## Ba$_{4}$Cl$_{5}$F$_{3}$ (space group #6)
RPBE+D3 results
remark: doubtful: it includes the strain energy of another functional's geometry
formation energy referenced to the Pnma phases of BaF$_{2}$ and BaCl$_{2}$: 24.36 meV per atom